Relaxed structures from a DFT study of these cases:
- a Ga vacancy with added 2 H near the interface of Al2SiO5 on GaN(0001)
- a Ga vacancy near the interface of Al2SiO5 on GaN(0001)

They can include metastable forms and reference structures, such as a clean host or a free molecule. Learned potentials proposed many of the starting structures, and made any amorphous part.

A periodic cell (Al30Ga74H6N75O76Si15, charge +4, net moment 1 μB), relaxed in r2SCAN:
276
Lattice="11.4785 0 0 -0.4415 11.47 0 0.5053 -0.5656 23.5528" pbc="T T T"
N 3.603 0.919 0.04
N 4.988 6.277 0.005
N 0.485 1.664 0.102
N 2.713 3.959 0.102
N 8.097 5.544 0.094
N 10.299 7.836 0.08
N 7.255 8.604 0.07
N 1 10.124 0.072
N 9.395 10.867 0.103
Ga 8.472 0.704 0.535
Ga 5.4 1.489 0.489
Ga 3.643 7.525 0.541
Ga 7.59 3.739 0.588
Ga 4.53 4.498 0.564
Ga 1.428 5.295 0.628
Ga 9.892 6.005 0.628
Ga 6.718 6.823 0.63
Ga 5.863 9.827 0.576
Ga 2.823 10.552 0.603
Ga 2.265 2.186 0.699
Ga 10.725 3.004 0.706
Ga 0.597 8.322 0.675
Ga 8.96 9.073 0.737
Ga -0.316 11.374 0.741
N 8.49 0.685 2.519
N 5.413 1.435 2.483
N 5.868 9.881 2.549
N 2.307 2.178 2.632
N 10.711 2.983 2.649
N 7.616 3.742 2.557
N 4.524 4.472 2.553
N 1.435 5.294 2.598
N 9.84 6.036 2.605
N 6.744 6.808 2.606
N 3.632 7.557 2.557
N 0.579 8.323 2.623
N 2.77 10.612 2.579
N 8.971 9.095 2.667
N -0.331 11.371 2.668
Ga 4.959 6.264 3.118
Ga 6.732 0.188 3.176
Ga 3.663 0.918 3.197
Ga 8.928 2.465 3.197
Ga 5.85 3.208 3.156
Ga 2.752 3.985 3.174
Ga 11.159 4.772 3.243
Ga 8.063 5.527 3.194
Ga 1.902 7.055 3.238
Ga 7.178 8.6 3.196
Ga 4.101 9.342 3.164
Ga 1.019 10.107 3.249
Ga 9.367 10.894 3.244
Ga 0.546 1.691 3.265
Ga 10.295 7.813 3.252
N 5.853 3.199 5.13
N 2.727 3.971 5.149
N 4.956 6.237 5.106
N 6.744 0.186 5.154
N 3.648 0.92 5.181
N 0.541 1.687 5.223
N 8.935 2.473 5.175
N 11.155 4.777 5.21
N 8.044 5.54 5.199
N 1.918 7.061 5.228
N 10.299 7.827 5.226
N 7.178 8.601 5.179
N 4.107 9.353 5.159
N 1.005 10.108 5.219
N 9.374 10.89 5.208
Ga 4.503 4.451 5.691
Ga 6.68 6.817 5.67
Ga 3.715 7.556 5.697
Ga 11.587 -0.098 5.835
Ga 8.498 0.696 5.813
Ga 5.408 1.433 5.787
Ga 2.313 2.19 5.802
Ga 10.705 2.983 5.797
Ga 7.598 3.737 5.768
Ga 1.454 5.27 5.805
Ga 9.822 6.045 5.801
Ga 8.952 9.099 5.799
Ga 5.861 9.886 5.783
Ga 2.772 10.608 5.811
Ga 0.594 8.33 5.851
N 4.443 4.314 7.653
N 6.436 6.938 7.707
N 3.993 7.539 7.722
N 11.579 -0.113 7.816
N 8.509 0.707 7.794
N 5.391 1.422 7.766
N 2.289 2.167 7.793
N 10.713 3.002 7.768
N 7.576 3.758 7.756
N 1.463 5.296 7.786
N 9.766 6.06 7.773
N 0.667 8.307 7.841
N 8.965 9.087 7.784
N 5.87 9.917 7.769
N 2.762 10.581 7.808
H 4.678 5.258 7.949
N 5.133 6.896 8.217
Ga 7.99 5.537 8.345
Ga 6.745 0.218 8.409
Ga 3.631 0.911 8.41
Ga 0.513 1.684 8.407
Ga 8.958 2.498 8.381
Ga 5.821 3.192 8.36
Ga 2.706 3.948 8.399
Ga 11.147 4.785 8.382
Ga 10.316 7.821 8.399
Ga 7.197 8.699 8.405
Ga 9.373 10.886 8.45
Ga 1.998 7.02 8.468
Ga 4.144 9.426 8.459
Ga 0.992 10.125 8.491
H 5.055 6.627 9.225
N 5.792 3.272 10.317
N 11.191 4.796 10.349
N 8.027 5.568 10.28
N 7.145 8.586 10.334
N 6.713 0.217 10.388
N 3.617 0.906 10.397
N 0.497 1.707 10.378
N 8.963 2.519 10.358
N 2.757 4.015 10.365
N 2.033 7.07 10.423
N 10.324 7.817 10.35
N 4.114 9.303 10.395
N 9.313 10.876 10.442
N 0.947 10.163 10.505
Ga 7.582 3.766 10.816
O 4.982 6.287 10.805
Ga 5.362 1.466 10.95
Ga 2.274 2.208 10.906
Ga 9.833 6.049 10.888
Ga 8.47 0.748 10.998
Ga 10.72 3.034 11.01
Ga 1.471 5.303 11.01
Ga 6.818 6.845 11.017
Ga 0.607 8.318 10.983
Ga 8.943 9.051 11.045
Ga 5.858 9.897 11.004
Ga 11.483 -0.034 11.106
Ga 4.482 4.444 11.108
Ga 2.768 10.588 11.088
Ga 3.665 7.664 11.322
H 8.914 8.684 12.527
O 7.437 3.793 12.679
O 9.709 5.622 12.732
O 5.356 1.746 12.831
O 2.193 2.119 12.762
O 6.96 6.566 12.849
O 0.92 8.007 12.785
O 5.828 9.758 12.817
O 3.085 10.104 12.807
O 11.008 0.508 12.935
O 8.248 1.124 12.854
O 11.098 3.235 12.911
O 4.118 4.213 12.91
O 1.3 5.469 12.916
O 3.872 7.254 13.214
Al 6.983 2.236 13.425
Al 8.066 5.263 13.422
Al 11.188 4.916 13.491
Al 0.595 1.851 13.573
Al 3.759 2.02 13.678
Al 2.22 6.682 13.942
Al 9.477 0.409 13.975
Al 5.672 7.108 13.991
O 8.175 10.294 14.037
Si 0.345 8.659 14.172
Si 6.536 9.978 14.22
O 0.937 10.153 14.223
Si 2.581 10.521 14.283
O 10.27 8.404 14.446
O 3.279 0.61 14.52
Si 4.225 4.646 14.474
O 5.497 5.566 14.793
O 6.784 8.386 14.756
Al 8.701 8.864 14.978
O 7.105 2.488 15.077
O 4.011 3.126 15.101
O 8.455 4.987 15.055
O 2.958 5.478 15.143
O 1.121 7.538 15.135
O 11.11 5.297 15.236
O 0.758 1.818 15.251
O 5.933 10.967 15.295
O 9.622 0.905 15.581
O 3.185 9.813 15.602
Si 9.685 4.895 16.037
O 8.815 9.421 16.541
Al 1.094 0.791 16.56
Si 6.649 2.534 16.577
Al 0.083 6.806 16.554
O 10.057 3.443 16.701
O 5.281 1.647 16.81
Al 3.574 2.455 16.849
O 0.72 10.548 16.755
Al 6.169 -0.053 16.967
O 1.9 3.518 16.983
O 9.736 6.221 17.009
Al 2.848 5.106 17.054
O 2.756 0.91 17.21
Al 9.468 1.489 17.187
Al 2.829 10.568 17.17
O 6.767 3.932 17.296
O 1.5 6.208 17.437
O 7.565 1.378 17.457
Al 0.259 3.264 17.501
O 11.246 8.19 17.549
O 4.121 3.947 17.732
O 3.923 6.631 17.685
O 11.372 1.448 17.842
O 6.769 6.839 17.799
O 6.714 10.131 17.939
Si 0.491 9.514 17.984
Si 8.323 9.748 18.01
O 4.39 10.806 18.02
O 2.129 9.146 18.181
Al 8.478 6.737 18.343
O 9.424 -0.193 18.389
Si 5.347 6.915 18.54
Al 2.443 7.397 18.459
Al 5.648 4.121 18.636
O 11.317 4.121 18.949
O 8.597 8.435 18.902
O 9.183 2.495 19.016
Al 5.431 10.018 19.235
O 11.39 10.337 19.211
Al 10.873 0.267 19.283
O 8.826 5.239 19.258
O 4.929 8.307 19.274
Al 7.581 1.723 19.431
Si 9.803 4.009 19.508
O 6.247 2.824 19.649
O 5.404 5.61 19.57
O 2.087 6.97 20.048
O 7.049 0.143 20.055
O 10.725 0.948 20.948
O 10.192 3.691 21.126
O 5.342 10.007 21.086
O 7.828 2.11 21.274
O 1.462 2.567 21.324
O 2.34 4.733 21.318
O 9.384 7.265 21.326
O 8.035 9.842 21.335
O 1.782 -0.372 21.36
O 4.667 2.681 21.424
O 6.357 7.512 21.362
O 2.926 9.014 21.403
Si 6.306 2.977 21.509
O 6.745 4.52 21.51
Al 5.685 5.887 21.526
O 0.281 6.005 21.468
Si 2.431 6.362 21.495
O 4.065 6.675 21.529
O 0.225 8.646 21.466
Si 6.749 10.78 21.5
Al 0.49 4.219 21.58
Al 4.608 8.431 21.573
Al 9.53 2.122 21.699
Al 7.943 8.13 21.717
Al 0.885 0.999 21.8
Al 3.088 3.221 21.798
Si 1.519 9.579 21.844
Si 10.878 7.3 21.864
H 4.045 0.344 22.572
H 8.548 4.994 22.625
H 9.91 10.225 22.636
N 7.197 -0.345 23.266
N 6.366 2.679 23.405
N 2.322 6.517 23.387
N 9.493 1.928 23.535
N 11.691 4.156 23.519
N 4.642 8.735 23.528

A periodic cell (Al30Ga74H6N75O76Si15, charge +4, net moment 1 μB), relaxed in r2SCAN:
276
Lattice="11.4785 0 0 -0.4415 11.47 0 0.5053 -0.5656 23.5528" pbc="T T T"
N 8.135 5.528 0.041
N 7.293 8.625 -0.002
N 3.622 0.935 0.065
N 0.503 1.675 0.105
N 2.718 3.958 0.092
N 10.328 7.838 0.07
N 1.036 10.133 0.071
N 9.427 10.877 0.098
Ga 8.501 0.714 0.539
Ga 5.425 1.475 0.516
N 4.99 6.295 0.452
Ga 6.826 6.854 0.549
Ga 3.595 7.597 0.498
Ga 7.601 3.736 0.596
Ga 4.519 4.428 0.566
Ga 9.92 6.007 0.642
Ga 5.913 9.84 0.587
Ga 2.841 10.586 0.646
Ga 2.276 2.193 0.73
Ga 10.74 3.01 0.716
Ga 1.454 5.299 0.654
Ga 0.612 8.337 0.695
Ga 8.986 9.085 0.728
Ga -0.291 11.384 0.751
Ga 4.987 6.319 2.421
N 8.505 0.692 2.517
N 5.432 1.444 2.504
N 7.622 3.75 2.558
N 4.526 4.448 2.588
N 1.458 5.3 2.611
N 9.859 6.038 2.603
N 6.832 6.836 2.579
N 3.59 7.627 2.561
N 0.585 8.332 2.631
N 5.888 9.88 2.551
N 2.786 10.631 2.602
N 2.319 2.197 2.655
N 10.722 2.989 2.651
N 8.985 9.106 2.654
N -0.313 11.378 2.672
Ga 6.748 0.191 3.195
Ga 3.677 0.937 3.232
Ga 8.937 2.472 3.211
Ga 5.86 3.221 3.209
Ga 2.772 3.998 3.24
Ga 8.079 5.527 3.215
Ga 7.199 8.605 3.224
Ga 4.117 9.36 3.205
Ga 0.559 1.698 3.287
Ga 11.176 4.776 3.26
Ga 1.908 7.064 3.271
Ga 10.3 7.819 3.264
Ga 1.032 10.114 3.273
Ga 9.383 10.899 3.253
H 4.899 6.042 4.345
N 6.75 0.18 5.164
N 3.655 0.923 5.204
N 0.547 1.685 5.236
N 8.939 2.469 5.18
N 5.853 3.206 5.168
N 2.74 3.975 5.196
N 11.162 4.773 5.218
N 8.056 5.528 5.201
N 1.912 7.056 5.241
N 10.298 7.825 5.23
N 7.183 8.595 5.193
N 4.114 9.351 5.184
N 1.012 10.106 5.233
N 9.38 10.885 5.211
N 4.957 6.216 5.337
Ga 6.731 6.815 5.742
Ga 8.503 0.691 5.829
Ga 5.418 1.432 5.823
Ga 2.316 2.191 5.843
Ga 10.707 2.979 5.816
Ga 7.602 3.729 5.801
Ga 1.455 5.265 5.843
Ga 9.829 6.039 5.821
Ga 3.68 7.577 5.777
Ga 8.955 9.098 5.826
Ga 5.868 9.882 5.816
Ga 2.778 10.611 5.845
Ga 11.591 -0.1 5.854
Ga 4.497 4.401 5.886
Ga 0.59 8.328 5.872
N 6.452 6.902 7.734
N 11.575 -0.127 7.828
N 8.511 0.695 7.803
N 5.399 1.42 7.79
N 2.287 2.161 7.82
N 10.708 2.99 7.779
N 7.579 3.743 7.775
N 4.454 4.357 7.762
N 1.448 5.285 7.808
N 9.754 6.049 7.784
N 3.968 7.512 7.755
N 8.947 9.067 7.802
N 5.873 9.91 7.787
N 2.773 10.561 7.83
N 0.663 8.294 7.853
N 5.079 6.669 8.128
Ga 7.957 5.536 8.348
Ga 6.743 0.208 8.423
Ga 3.638 0.903 8.423
Ga 0.513 1.676 8.419
Ga 8.951 2.488 8.392
Ga 5.797 3.227 8.39
Ga 2.743 3.969 8.424
Ga 11.139 4.775 8.393
Ga 10.31 7.808 8.412
Ga 7.163 8.649 8.425
Ga 2.022 7.005 8.468
Ga 4.155 9.368 8.472
Ga 0.996 10.111 8.499
Ga 9.364 10.865 8.46
H 5.005 6.397 9.111
N 5.792 3.247 10.35
N 8.012 5.553 10.29
N 6.709 0.201 10.398
N 3.61 0.893 10.411
N 0.484 1.689 10.39
N 8.954 2.502 10.368
N 2.732 3.997 10.392
N 11.171 4.781 10.358
N 2.015 7.057 10.432
N 10.313 7.804 10.364
N 7.132 8.573 10.364
N 4.111 9.288 10.414
N 9.304 10.858 10.45
N 0.938 10.146 10.513
Ga 7.575 3.751 10.823
O 4.963 6.258 10.828
Ga 2.261 2.192 10.91
Ga 9.814 6.036 10.887
Ga 8.463 0.731 11
Ga 5.358 1.448 10.957
Ga 10.707 3.018 11.01
Ga 1.453 5.289 11.004
Ga 6.785 6.823 11.007
Ga 0.598 8.302 10.991
Ga 5.849 9.889 11.022
Ga 11.473 -0.053 11.107
Ga 4.468 4.423 11.094
Ga 8.931 9.035 11.058
Ga 2.762 10.572 11.084
Ga 3.662 7.633 11.298
H 8.927 8.693 12.55
O 7.436 3.78 12.691
O 9.692 5.621 12.738
O 5.349 1.718 12.845
O 2.171 2.091 12.772
O 0.893 8.009 12.812
O 5.784 9.84 12.842
O 3.047 10.109 12.813
O 10.989 0.486 12.943
O 8.242 1.106 12.861
O 11.077 3.22 12.917
O 4.103 4.166 12.903
O 1.269 5.47 12.907
O 6.929 6.556 12.85
O 3.843 7.249 13.211
Al 6.975 2.221 13.416
Al 8.046 5.266 13.409
Al 11.169 4.903 13.479
Al 0.571 1.834 13.569
Al 3.748 2.01 13.664
Al 2.174 6.701 13.913
Al 9.461 0.382 13.976
Al 5.63 7.091 13.977
O 8.139 10.279 14.068
Si 0.315 8.669 14.196
Si 6.495 9.983 14.246
O 0.905 10.165 14.244
Si 2.554 10.527 14.283
O 3.268 0.613 14.543
Si 4.183 4.634 14.45
O 10.244 8.42 14.507
O 6.725 8.377 14.745
O 5.442 5.559 14.797
Al 8.648 8.845 14.996
O 7.11 2.446 15.075
O 3.99 3.116 15.098
O 8.407 5.016 15.056
O 2.895 5.453 15.096
O 11.087 5.277 15.23
O 1.092 7.542 15.154
O 0.701 1.8 15.255
O 5.921 10.941 15.368
O 9.603 0.842 15.597
O 3.148 9.801 15.599
Si 9.652 4.887 16.009
Al 1.04 0.764 16.553
Si 6.634 2.523 16.561
O 9.992 3.415 16.648
Al 11.535 6.809 16.561
O 8.686 9.334 16.59
O 5.257 1.652 16.83
Al 3.516 2.436 16.804
O 0.687 10.524 16.777
O 1.847 3.504 16.908
Al 6.138 -0.027 17.015
Al 2.777 5.083 16.969
O 9.723 6.208 16.998
Al 2.768 10.562 17.149
O 2.706 0.9 17.2
Al 9.437 1.466 17.18
O 6.716 3.939 17.253
Al 11.685 3.249 17.413
O 1.482 6.21 17.435
O 7.549 1.41 17.492
O 3.91 6.615 17.488
O 6.796 6.879 17.637
O 11.199 8.175 17.59
O 4.033 3.93 17.709
O 11.336 1.445 17.835
Si 0.463 9.495 18.015
O 4.329 10.796 18.012
Si 8.281 9.744 18.063
O 6.679 10.193 18.062
O 2.105 9.127 18.18
Al 8.479 6.752 18.291
Si 5.338 6.918 18.279
O 9.426 -0.215 18.377
Al 2.484 7.386 18.407
Al 5.566 4.074 18.55
O 11.293 4.185 18.825
O 9.198 2.546 19.017
O 8.531 8.42 18.963
O 4.854 8.222 19.112
Al 5.305 9.894 19.164
O 11.376 10.338 19.236
Al 10.854 0.272 19.289
O 8.795 5.271 19.266
O 5.401 5.642 19.362
Al 7.593 1.877 19.48
Si 9.825 4.063 19.475
O 6.193 2.903 19.666
O 2.233 6.951 20.015
O 7.255 0.353 20.246
O 10.721 0.987 20.944
O 5.431 10.008 20.967
O 10.279 3.752 21.084
Al 5.65 6.011 21.094
O 7.865 2.47 21.277
O 1.472 2.575 21.324
O 2.423 4.718 21.309
O 9.46 7.238 21.306
O 6.398 7.558 21.269
O 8.108 9.852 21.328
O 1.786 -0.353 21.362
O 2.979 9.077 21.371
O 4.652 2.502 21.452
O 0.421 6.039 21.465
Si 2.436 6.349 21.489
O 0.295 8.642 21.453
Si 6.827 10.797 21.488
Si 6.239 3.005 21.55
Al 0.549 4.223 21.6
O 6.38 4.606 21.646
O 4.115 6.702 21.605
Al 8.015 8.139 21.638
Al 4.631 8.501 21.64
Al 9.549 2.205 21.687
Al 0.879 1.012 21.804
Al 3.115 3.178 21.796
Si 1.561 9.607 21.846
Si 10.946 7.305 21.865
H 4.07 0.379 22.597
H 8.644 4.968 22.571
H 9.933 10.244 22.631
N 7.223 -0.356 23.263
N 6.374 2.668 23.415
N 2.329 6.529 23.377
N 9.509 1.941 23.518
N 11.72 4.167 23.52
N 4.677 8.787 23.526

A periodic cell (Al30Ga74H6N75O76Si15, charge +4, net moment 1 μB), relaxed in r2SCAN:
276
Lattice="11.4785 0 0 -0.4415 11.47 0 0.5053 -0.5656 23.5528" pbc="T T T"
N 3.624 0.952 0.05
N 8.133 5.541 0.027
N 0.508 1.689 0.097
N 2.721 3.975 0.088
N 10.327 7.854 0.068
N 1.032 10.147 0.061
N 9.424 10.894 0.086
N 4.985 6.315 0.438
Ga 8.497 0.728 0.535
Ga 5.426 1.488 0.514
Ga 6.825 6.87 0.536
Ga 3.588 7.612 0.491
Ga 7.604 3.75 0.587
Ga 4.525 4.444 0.559
Ga 9.916 6.02 0.63
Ga 5.912 9.854 0.573
Ga 2.839 10.606 0.63
Ga 2.28 2.207 0.722
Ga 10.741 3.02 0.709
Ga 1.457 5.316 0.652
Ga 0.611 8.352 0.693
Ga 8.979 9.103 0.713
Ga -0.294 11.4 0.741
Ga 4.984 6.345 2.412
N 8.502 0.716 2.51
N 5.431 1.465 2.497
N 7.621 3.772 2.547
N 5.889 9.907 2.532
N 2.32 2.215 2.643
N 10.721 3.007 2.641
N 4.531 4.47 2.574
N 1.459 5.324 2.614
N 9.852 6.058 2.587
N 6.83 6.86 2.558
N 3.589 7.653 2.561
N 0.586 8.354 2.636
N 8.98 9.131 2.637
N 2.786 10.661 2.583
N -0.316 11.404 2.66
Ga 6.747 0.215 3.192
Ga 3.679 0.962 3.231
Ga 8.934 2.497 3.207
Ga 5.863 3.242 3.207
Ga 2.78 4.012 3.223
Ga 11.165 4.795 3.238
Ga 8.07 5.55 3.207
Ga 10.287 7.84 3.241
Ga 7.193 8.627 3.211
Ga 4.121 9.398 3.182
Ga 9.379 10.925 3.241
Ga 0.56 1.724 3.282
Ga 1.911 7.085 3.27
Ga 1.035 10.149 3.253
H 4.983 5.976 4.314
N 6.749 0.213 5.16
N 3.658 0.951 5.201
N 0.548 1.723 5.231
N 8.935 2.504 5.174
N 5.854 3.232 5.159
N 2.747 3.984 5.169
N 11.144 4.795 5.191
N 8.049 5.558 5.184
N 10.279 7.851 5.205
N 7.174 8.624 5.171
N 4.127 9.398 5.154
N 1.018 10.155 5.21
N 9.378 10.92 5.195
N 4.981 6.218 5.293
N 1.924 7.081 5.288
Ga 3.757 7.612 5.7
Ga 11.585 -0.058 5.842
Ga 8.501 0.727 5.824
Ga 5.42 1.467 5.834
Ga 10.698 3.007 5.817
Ga 7.595 3.764 5.807
Ga 1.439 5.233 5.778
Ga 9.814 6.06 5.808
Ga 6.731 6.845 5.758
Ga 0.556 8.39 5.799
Ga 8.937 9.136 5.806
Ga 5.878 9.917 5.819
Ga 2.788 10.641 5.843
Ga 2.321 2.213 5.854
Ga 4.495 4.418 5.904
N 4.444 4.405 7.75
N 6.45 6.95 7.725
N 4 7.56 7.707
N 11.573 -0.084 7.81
N 8.513 0.741 7.792
N 5.402 1.456 7.801
N 2.282 2.192 7.832
N 10.706 3.037 7.78
N 7.57 3.789 7.777
N 1.435 5.28 7.766
N 9.738 6.07 7.763
N 0.651 8.343 7.797
N 8.94 9.117 7.768
N 5.882 9.943 7.786
N 2.786 10.593 7.827
Ga 2.057 7.042 7.904
Ga 6.748 0.245 8.418
Ga 3.641 0.939 8.427
Ga 0.509 1.719 8.419
Ga 8.941 2.539 8.388
Ga 5.768 3.296 8.388
Ga 2.776 4.01 8.43
Ga 11.127 4.825 8.403
Ga 7.914 5.597 8.358
N 5.145 6.818 8.352
Ga 10.28 7.835 8.351
Ga 7.168 8.672 8.432
Ga 9.362 10.905 8.441
Ga 4.17 9.38 8.477
Ga 1.001 10.162 8.464
H 2.634 7.178 9.902
N 7.982 5.618 10.306
N 10.278 7.85 10.261
N 6.725 0.264 10.393
N 3.606 0.934 10.444
N 0.486 1.753 10.39
N 8.957 2.562 10.365
N 5.768 3.331 10.355
N 2.74 4.077 10.402
N 11.192 4.865 10.374
N 7.146 8.616 10.383
N 4.137 9.349 10.415
N 9.311 10.909 10.424
N 0.935 10.21 10.469
Ga 7.562 3.805 10.814
N 2.074 7.175 10.757
Ga 5.37 1.519 10.936
Ga 2.265 2.266 10.911
Ga 9.798 6.109 10.887
Ga 0.52 8.392 10.938
Ga 8.481 0.783 10.988
Ga 10.709 3.089 11.004
Ga 6.703 6.866 11.03
Ga 8.944 9.075 11.038
Ga 5.878 9.948 11.009
Ga 2.763 10.586 11.033
Ga 11.47 0.004 11.085
Ga 4.471 4.558 11.122
Ga 1.475 5.345 11.07
O 4.893 6.403 11.144
Ga 3.68 7.916 11.706
H 9.065 8.793 12.54
O 7.466 3.766 12.688
O 9.707 5.642 12.731
O 0.273 7.932 12.664
O 2.887 9.598 12.683
O 5.387 1.71 12.829
O 2.163 2.171 12.77
O 11.004 0.5 12.935
O 8.268 1.083 12.866
O 11.085 3.27 12.914
O 4.121 4.137 12.93
O 6.976 6.556 12.909
O 5.74 9.849 12.85
O 1.329 5.499 12.985
Al 7.005 2.209 13.408
Al 8.082 5.25 13.402
Al 0.568 1.87 13.543
Al 11.184 4.955 13.482
O 3.895 7.216 13.522
Al 3.749 1.893 13.596
Al 9.477 0.336 13.973
O 3.283 0.326 14.104
Al 2.314 6.507 14.124
Al 5.684 6.963 14.09
Si 0.159 8.516 14.131
O 8.129 10.23 14.095
O 0.834 9.985 14.174
Si 2.483 10.252 14.151
Si 6.473 9.95 14.254
Si 4.259 4.469 14.495
O 10.182 8.238 14.764
O 6.701 8.349 14.79
O 5.513 5.394 14.861
O 8.431 4.935 15.043
O 1.094 7.453 15.044
O 7.112 2.389 15.078
O 4.005 2.928 15.08
Al 8.587 8.8 15.081
O 0.762 1.789 15.219
O 2.971 5.257 15.207
O 11.085 5.256 15.252
O 5.907 10.902 15.387
O 3.112 9.679 15.518
O 9.668 0.79 15.598
Si 9.652 4.835 16.024
Al 1.03 0.728 16.506
Al 11.49 6.781 16.505
Si 6.675 2.487 16.574
O 8.627 9.366 16.646
O 10.018 3.366 16.664
O 0.662 10.485 16.726
Al 3.552 2.38 16.821
O 5.3 1.618 16.889
Al 6.143 -0.063 17.031
O 2.747 0.814 17.024
O 1.873 3.422 17.011
Al 2.784 5.009 17.043
O 9.691 6.156 17.013
Al 2.761 10.479 17.049
Al 9.466 1.428 17.173
O 6.767 3.907 17.259
O 1.465 6.173 17.377
O 7.601 1.388 17.495
Al 11.693 3.216 17.469
O 3.891 6.573 17.511
O 6.775 6.854 17.641
O 11.198 8.129 17.576
O 4.085 3.882 17.698
O 11.36 1.405 17.837
Si 0.45 9.464 17.972
O 4.299 10.726 17.955
O 2.094 9.088 18.119
Si 8.257 9.74 18.129
O 6.659 10.202 18.128
Al 8.462 6.724 18.303
Si 5.319 6.894 18.297
O 9.425 -0.23 18.43
Al 2.436 7.35 18.375
Al 5.61 4.061 18.548
O 11.295 4.188 18.849
O 9.224 2.541 19.042
O 8.504 8.389 18.995
O 4.841 8.196 19.125
Al 5.25 9.872 19.165
O 11.393 10.308 19.206
Al 10.875 0.243 19.304
O 8.782 5.257 19.295
O 5.397 5.617 19.373
Al 7.62 1.874 19.489
Si 9.826 4.061 19.499
O 6.215 2.895 19.671
O 2.214 6.939 19.991
O 7.24 0.374 20.267
O 10.736 0.981 20.946
O 5.41 10.013 20.96
O 10.289 3.756 21.103
Al 5.64 6.007 21.105
O 1.787 -0.347 21.343
O 7.881 2.482 21.285
O 1.482 2.582 21.316
O 2.418 4.727 21.305
O 9.459 7.237 21.307
O 6.387 7.557 21.267
O 8.091 9.856 21.308
O 4.656 2.518 21.442
O 0.285 8.654 21.445
O 2.966 9.066 21.356
Si 6.25 3.008 21.548
O 0.425 6.052 21.468
Si 2.42 6.36 21.478
Si 6.812 10.801 21.484
Al 0.555 4.23 21.603
O 6.39 4.609 21.646
O 4.1 6.705 21.592
Al 8.008 8.142 21.616
Al 4.624 8.499 21.633
Al 9.56 2.203 21.688
Al 0.893 1.021 21.801
Al 3.12 3.192 21.794
Si 1.555 9.613 21.835
Si 10.943 7.316 21.865
H 4.078 0.403 22.582
H 8.64 4.978 22.558
H 9.929 10.265 22.619
N 7.219 -0.348 23.257
N 6.376 2.677 23.41
N 2.324 6.544 23.373
N 9.512 1.95 23.517
N 11.725 4.18 23.52
N 7.795 8.073 23.532
N 4.671 8.799 23.516
